DFT results

tetragonal Pd2InGa (space group #123)
functional: vdW-DF-cx
calculated band-gap energy: 0.00 eV